α-quartz SiO2(10-10) with 7.6 vicinal silanols per nm², after adsorbing 1.5 HCl per nm², removal of one surface atom as H2O(g), cell area 1.31 nm² | rev-vdW-DF2//r2SCAN+rVV10 (remark: not checked against measurements; an upper bound) | lowest-energy removal cost among the sites examined, any ligands taken off the surface: 1.01 eV
Mn at the coherent Ir(111)/Ru(0001) interface, 0.77 nm² of interface per solute atom, supercell with 1:1 surface cells, rotation angle 0°, in-plane strains in Ru of 0.5% and 0.5% | RPBE (remark: the same calculation in r2SCAN missed its lab check; an idealized interface, with no sites tried inside the Ru; the conductor would break within itself first) | Rice-Wang embrittlement energy per solute atom, signed negative for embrittlers and positive for cohesion enhancers, solute ending up on the Ir fracture surface: -0.29 eV
SiH3 on Mo(110) at an initial Cp coverage of 2.3 nm⁻², A = 1.75 nm² | optB88-vdW//rev-vdW-DF2 (remark: the same calculation in rev-vdW-DF2 missed its lab check on clean surfaces) | E_f (vs. SiH4(g), H2(g)): -2.10 eV
Al(N(CH3)2)3F* → Al(N(CH3)2)2F* + N(CH3)2* on the Al-terminated D0₂₃ ZrAl3(110) surface | RPBE//rev-vdW-DF2 (remark: this method puts whole depositions too far uphill) | reaction energy for separately adsorbed reactants and products: -1.48 eV
the gas-phase ligand exchange Cu(iPr-amd) + SiH2Cl2 → CuCl + SiH2ClN(C(CH3)(NCH(CH3)2))(CH(CH3)2), iPr-amd: N,N'-diisopropylacetamidinate | ωB97X-D3(BJ) | S(products) − S(reactants) at 298 K and 1 bar: -17.1 J/(mol K)
S substituting for Ir at the Σ5 (310)[001] symmetric tilt grain boundary in IrAl with the CsCl structure, solute on the Ir site 1.3 Å away from the interface plane, boundary area of 0.85 nm² per solute atom | r²SCAN (remark: not checked against measurements; the solute relaxes over 1 Å off that site) | impurity segregation energy with respect to a substitutional lattice site in bulk IrAl (negative if bound): -1.75 eV
BN (F-43m), hydrogen on the nitrogen site, charge state -2, H relaxed off-center, resembling an interstitial–vacancy pair | r2SCAN + T-matrix (remark: not checked against measurements; the defect's scattering is probably a little low; a charged defect's resonance can depend on the cell's size) | frequency of the lowest phonon-scattering resonance, sharp or broad, determined from scattering phase shifts: 14 THz
H-covered 3C-SiC(001)-2×1, reaction SiH2Cl2(g) + H* → SiH2Cl* + HCl(g) (exchange with a surface group; the two bonds swap partners) at a surface Si atom, 1.52 nm² cell | rev-vdW-DF2//r2SCAN+rVV10 (remark: not checked against measurements) | activation barrier from the adsorbed state: 2.47 eV | apparent barrier referenced to separated reactants: 2.18 eV | reverse barrier from the adsorbed products: 1.49 eV | overall energy barrier including desorption (largest rise from any state to a later one): 2.47 eV
Si, pair made of substitutional selenium and substitutional antimony, charge 0, spin 1/2, about C3v symmetry, nucleus: Si with 4 Si at 2.36 Å, 4.46 Å from the atom with the most spin, mean of 3 alike | HSE06 (remark: probably depends on the cell's size; the isotropic part lacks core polarization) | ²⁹Si principal hyperfine coupling constant (smallest in magnitude): -14.5 MHz | ²⁹Si principal hyperfine coupling constant (intermediate in magnitude): -14.7 MHz | ²⁹Si HF tensor principal value A_ii (largest in magnitude): -14.8 MHz
bare rutile TiO2(110), ordered monolayer of the thiol C11H25NS (R-SH → RS* + H*, R = 11-aminoundecyl, H* on a surface anion), 2.61 molecules/nm², 1 per cell | rev-vdW-DF2 (remark: this kind of calculation missed its lab check; sensitive to the slab's thickness) | SAM thickness (uncoated surface's top atom to molecules' top atom, H atoms excluded): 7.7 Å
clean W(110), band of the bend of CH bonded to two C and Ru (the 6th highest in wavenumber of 6 such; 3 modes per cell) at the reacting site after the step RuCp2 → Ru(C5H5)* + C5H5*, simulation cell of 1.1 nm² | rev-vdW-DF2 (remark: such values missed their lab check in r2SCAN+rVV10; the product may have lower forms) | intensity-weighted mean harmonic frequency: 760 1/cm
a-InZnO (In:Zn = 1:1), In atom (bonded to 6 O; 3.43 Å from the defect) at interstitial H (charge -1; as H on metal; nearest metals Zn at 1.7 Å, Zn at 1.7 Å, Zn at 2.1 Å, In at 3.4 Å and Zn at 3.5 Å) | LAK on r2SCAN geometries (remark: such values missed their lab check, which had only other elements; a learned potential made the glass; usually not the lowest form at this charge; includes a lasting rearrangement of the glass) | ¹¹⁵In C_Q: 230 MHz